compound	symmetry	case	theory	theoretical direct band gap [eV]
Ra2LaSbO6	R-3, rhombohedral	-0.75% [11-20] uniaxial strain	hybrid DFT (HSE06)	5.620